Calculated properties

r²SCAN predicts that GaAl3N4 (P1) (Cm order with 42% unlike pairs) has a configurational energy (Pm ordering taken as zero) of 0.670 meV per atom.
SevenNet-0 (machine-learned potential) predicts that MoSeTe (Pmmn, orthorhombic) (remark: doubtful: it includes the strain energy of another functional's geometry) has a configurational energy (Pm ordering taken as zero) of -10.89 meV per atom.
rigid-ion Morse (force field) predicts that MgZnO2 (Cm, monoclinic) (P3m1 order) has a configurational energy (Pm ordering taken as zero) of 0.471 meV per atom.
GGA-PBEsol predicts that InAlAsSb (Ima2, orthorhombic) (Ima2 order) has a configurational energy (Pm ordering taken as zero) of -4.019 meV per atom.
GGA-PBEsol predicts that Zr2NbCN2 (Cm, monoclinic) (Cm order with 44% unlike pairs) has a configurational energy (Pm ordering taken as zero) of -7.246 meV per atom.
GGA-PBE gives GaAlN2 (Cm, monoclinic) a configurational energy (Pm ordering taken as zero) of -3.590 meV per atom.
r2SCAN+D4 gives BiSb3Te6 (C2/m, monoclinic) (remark: doubtful: it includes the strain energy of another functional's geometry) a configurational energy (Pm ordering taken as zero) of -0.439 meV per atom.
PW91 gives Pt2SSe3 (P-1, triclinic) (remark: doubtful: it includes the strain energy of another functional's geometry) a configurational energy (Pm ordering taken as zero) of -1.284 meV per atom.